Computed values

Within PET-OMAD-S (machine-learned potential), Ir$_{3}$In [No. 139] is found to have a bulk modulus of 333 GPa.

Within PET-MAD-S 1.6 (machine-learned potential), MoN$_{2}$ [No. 187] (P = 8 GPa) is found to have an average volume per atom of 9.1 Å³/atom.

Ti$_{3}$WCu$_{2}$ [No. 123] was studied in DFT (PBEsol), where its product of resistivity and electron mean free path in the ab plane equals 7.518 10⁻¹⁶ Ω m², its ρ$_{0λ}$ along c equals 13.05 10⁻¹⁶ Ω m², its Poisson's ratio (Hill) equals 0.353, its longitudinal wave velocity of the polycrystalline aggregate equals 5.090 km/s, its transverse wave speed c$_{T}$ in a polycrystalline solid equals 2.428 km/s and its θ$_{D}$^el equals 332.9 K.

Within DFT (PBEsol), InPS$_{3}$ [No. 71] is found to have a m$_{h}$* (harmonic average over directions) of 0.660 m0, an isotropic shear modulus μ (Hill approximation) of 12.79 GPa, a Young's modulus (Voigt–Reuss–Hill average) of 31.68 GPa, a Poisson's ratio (Hill) of 0.238 and a longitudinal wave velocity of the polycrystalline aggregate of 3.238 km/s.

MoWRh6 [P-6m2] was studied in rSCAN, where its theoretical E$_{gap}$ equals 0.00 eV.

Within r2SCAN+D3(BJ), delafossite YCuO2 [R-3m] is found to have a min. optical phonon freq. at Γ (imag. as negative) of 126.5 cm⁻¹, a direction-averaged optical dielectric constant of 4.652, a mean long-wavelength refractive index of 2.157 and a Δn (n$_{e}$ − n$_{o}$) of -0.160.

Within DFT (PBEsol), VRh [No. 65] is found to have a formation energy of -0.40 eV atom⁻¹.

SnSTe [No. 14] was studied in HSE06+D3(BJ), where its formation energy equals -0.28 eV atom⁻¹.

Within DFT (r2SCAN), Al$_{2}$AsSb [No. 25] is found to have a longitudinal wave velocity of the polycrystalline aggregate of 5.358 km/s, a transverse wave speed c$_{T}$ in a polycrystalline solid of 3.078 km/s and a θ$_{D}$^el of 343.4 K.

NaZr$_{2}$BiTe$_{2}$ [No. 166] (P = 4.5 GPa) was studied in DFT (r2SCAN), where its average volume per atom equals 26.0 Å³/atom.

Mg$_{2}$GeSiN$_{4}$ [No. 82] was studied in GAM, where its static k value equals 9.4.

YVOSe2 [C2/m] (at 10 GPa) was studied in r2SCAN+D3(BJ), where its net spin moment equals 0.40 μ_B/atom.